Simulation summary

With r2SCAN+rVV10, we obtain for a t-HfO₂ (100) slab in vacuum (P42/nmc, 10 cation layers) (indexed on a 3.6 × 3.6 × 5.2 Å cell, bare) (remark: not checked against measurements; it may have no barrier to the lower form; only metastable) a surface stress along the cell's 5.16 Å edge (positive if tensile) of 1.77 N/m, a surface stress perpendicular to the cell's 5.16 Å edge (positive if tensile) of 9.71 N/m and a magnitude of the shear surface stress along the cell's 5.16 Å edge of 0.10 N/m.